Task: estimate the r²SCAN result for tetragonal La$_{2}$CoTiAsN$_{3}$ [No. 129].
Answer: volume 15.6 Å³/atom